Computed values

F as an interstitial at the interface of NiSi2(110) on Si(110) (1.59×10¹⁴ per cm²) was studied in HSE06 (remark: another sort of site lies lower; a lone dopant may differ; an idealized interface; the same calculation in r2SCAN failed its lab check), where its energy change on moving from the main interface site to an interstitial site in the bulk of silicon equals 0.89 eV, its ΔE (interface interstitial minus main interface site) equals 0.00 eV, its energy on the substitutional site in the first atomic layer of Si relative to the main interface site equals -0.29 eV and its energy of an interstitial in bulk NiSi2 relative to the main interface site equals 1.99 eV.
WTeSe/MgAl2Se4 bilayer was studied in r2SCAN+rVV10, where its interlayer adhesion energy equals 14.33 meV/Å², its vdW gap width equals 3.563 Å and its interfacial dipole equals 0.081 eV.
Within r2SCAN+rVV10, a La10Si8O3(10-10)/Ca4P2O(001) junction (remark: this method failed a lab check: work of separation) is found to have a W_sep of 1.32 J/m².
Within r2SCAN+rVV10, a LaNi2(100)/Y2Si2O7(110) junction (remark: this method failed a lab check: work of separation) is found to have a W_sep of 1.17 J/m².